Computed values

Crystal	System	Functional	Remark	Result
amorphous In-Ga-Zn oxide (In:Ga:Zn = 2:3:1)	O atom (bonded to 1 In, 2 Ga and 1 Zn at 1.99 to 2.18 Å), defect-free, quenched sample 7	r2SCAN with semicore states	such values missed their lab check; a learned potential made the glass	oxygen-17 quadrupolar coupling C_Q 3.53 MHz
gas-phase reaction Ru(cyclo[CHCHCHCHN])(EtCp) + SiF(OSiH3)3 → Ru(cyclo[CHCHCHCHN])F + Si(OSiH3)3(cyclo[C(CH2CH3)CHCHCHCH])	second reactant: a molecular model of a fluoride; surface modeled: silica	PW6B95-D3(BJ)//ωB97X-D3(BJ)	not checked against measurements; the saddle lies below the separated products	enthalpy barrier at 298 K with respect to the free reactants on the singlet potential energy surface 271.5 kJ mol⁻¹
elementary reaction TiBr4* → TiBr3* + Br* on the Si-terminated (111) surface of C54-phase TiSi2 at a preadsorbed I coverage of 5.9 nm⁻²	1.36 nm² cell	harmonic transition-state theory on RPBE//rev-vdW-DF2	the layer has a lower arrangement that the search missed; the layer rearranges into a higher form than its reference, and a lower one may exist; only an estimate, as no saddle converged; may be too fast, as any rise to the separated fragments isn't counted; the reactant is unbound in this method, so this means little	log10 of the forward rate constant in s⁻¹ at 200 °C 6.6; log10 of the forward rate constant in s⁻¹ at 300 °C 7.6; log10 of the forward rate constant in s⁻¹ at 400 °C 8.3
a-InGaO (In:Ga = 1:1)	O atom (neighbours Ga at 1.92 Å (which has 4 O), In at 2.15 Å (5 O), In at 2.25 Å (6 O), In at 2.34 Å (6 O); 3.96 Å from the defect) at an O vacancy (charge +2; the missing O was bonded to 1 In and 2 Ga; nearest metals Ga at 2.1 Å, In at 2.3 Å, Ga at 2.4 Å, Ga at 3.0 Å and In at 3.5 Å)	LAK on r2SCAN geometries	such values missed their lab check; a learned potential made the glass	oxygen-17 quadrupolar coupling C_Q 3.60 MHz; quadrupolar asymmetry parameter ηQ 0.36